First-principles data

At the r2SCAN meta-GGA level, MgCs2I4 [#139] shows a lowest optical phonon at the zone centre (negative if imaginary) of 34.80 cm⁻¹, a mean electronic relative permittivity of 3.168, a long-wavelength refractive index (mean over directions) of 1.780 and a birefringence (extraordinary less ordinary index) of -0.030.
According to r2SCAN meta-GGA, Ta3Li2NaO6 [#8] has a lowest optical phonon at the zone centre (negative if imaginary) of 166.6 cm⁻¹.
According to HISS, Ag3VTe4 [P-43m] (-2% biaxial strain in the (110) plane) has a lowest optical phonon at the zone centre (negative if imaginary) of 32.49 cm⁻¹.
According to DFT (PBEsol), AlCo2Ge2 [#164] (-2% biaxial strain in the (0001) plane) has a lowest optical phonon at the zone centre (negative if imaginary) of 158.6 cm⁻¹.
According to DFT (PBEsol), AlZn2AgLa [#44] has a lowest optical phonon at the zone centre (negative if imaginary) of 67.82 cm⁻¹.
According to DFT (PBEsol), PbGeSi [#12] (remark: metallic, and in good metals electrons carry most of the heat; the lattice part leaves out scattering by electrons, so may be too high) has a lowest optical phonon at the zone centre (negative if imaginary) of 32.62 cm⁻¹, a mean lattice thermal conductivity at 300 K of 8.493 W/(m K) and a mean lattice thermal conductivity at 300 K with a single isotope of each element of 8.623 W/(m K).
According to r2SCAN meta-GGA, ordered AlP0.6Sb0.4 [#119] has a lowest optical phonon at the zone centre (negative if imaginary) of 59.48 cm⁻¹, a mean lattice thermal conductivity at 300 K of 25.87 W/(m K), a lattice thermal conductivity across the c axis at 300 K of 32.51 W/(m K) and a mean lattice thermal conductivity at 300 K with a single isotope of each element of 26.15 W/(m K).
At the r2SCAN meta-GGA level, ZnK3F6 [#2] (-3% biaxial strain in the (001) plane) shows a lowest optical phonon at the zone centre (negative if imaginary) of 62.57 cm⁻¹.
At the PET-OMat-S+D3(BJ) (machine-learned potential) level, Al3GaAsSb3 [#160] (+3% uniaxial strain along [1-100], other dimensions held) shows a lowest optical phonon at the zone centre (negative if imaginary) of 37.66 cm⁻¹.
According to r2SCAN meta-GGA, Hg4S2SeTe [#156] has a lowest optical phonon at the zone centre (negative if imaginary) of 14.66 cm⁻¹.
At the PET-MAD-S 1.6 (machine-learned potential) level, Ta2NbHfGe2 [#63] (at 2.5 GPa) shows a lowest optical phonon at the zone centre (negative if imaginary) of -57.27 cm⁻¹.
According to r2SCAN meta-GGA, In3BN2P2 [#115] (-1.5% biaxial strain in the (001) plane) has a lowest optical phonon at the zone centre (negative if imaginary) of 70.23 cm⁻¹.
According to DFT (PBEsol), PtCs2F4Cl2 [#139] (+2% uniaxial strain along [001], other dimensions held) has a lowest optical phonon at the zone centre (negative if imaginary) of 13.51 cm⁻¹, a mean electronic relative permittivity of 2.733, a long-wavelength refractive index (mean over directions) of 1.653 and a birefringence (extraordinary less ordinary index) of 0.123.
According to SevenNet-0 (machine-learned potential), Na2CsGd3S6 [#12] has a lowest optical phonon at the zone centre (negative if imaginary) of 54.27 cm⁻¹.
According to r2SCAN meta-GGA, Ba4SrTe5 [R-3m] (+3.6% uniaxial strain along [0001]) has a lowest optical phonon at the zone centre (negative if imaginary) of 33.44 cm⁻¹.
According to BEEF-vdW, CuHfSc2 [#123] (-1% uniaxial strain along [001]) has a lowest optical phonon at the zone centre (negative if imaginary) of 102.2 cm⁻¹.
According to MACE-MPA-0 (machine-learned potential), VWSi2C4 [P3m1] has a lowest optical phonon at the zone centre (negative if imaginary) of 64.47 cm⁻¹.
According to rVV10, ordered W0.75Mo0.25Se2 [#187] has a lowest optical phonon at the zone centre (negative if imaginary) of 14.62 cm⁻¹.
According to HSE06 hybrid DFT, Y3GaO6 [Cmc21] has a lowest optical phonon at the zone centre (negative if imaginary) of 94.14 cm⁻¹.
According to HSE06 hybrid DFT, Zn2ScY [#225] has a lowest optical phonon at the zone centre (negative if imaginary) of 111.6 cm⁻¹.
According to DFT (PBEsol), AuBaH3 [#160] has a lowest optical phonon at the zone centre (negative if imaginary) of 58.04 cm⁻¹, a mean electronic relative permittivity of 6.738, a long-wavelength refractive index (mean over directions) of 2.596 and a birefringence (extraordinary less ordinary index) of -0.234.
At the HSE06+D3(BJ) level, ZrHfSe2Te2 [#164] shows a lowest optical phonon at the zone centre (negative if imaginary) of 31.87 cm⁻¹.
At the r2SCAN meta-GGA level, InPd [#221] (+2.25% uniaxial strain along [111], other dimensions held) shows a lowest optical phonon at the zone centre (negative if imaginary) of 118.0 cm⁻¹.
According to SevenNet-l3i5+D3(BJ) (machine-learned potential), Mg5CaP4 [#164] (+2.4% biaxial strain in the (0001) plane, other dimensions held) has a lowest optical phonon at the zone centre (negative if imaginary) of 76.19 cm⁻¹.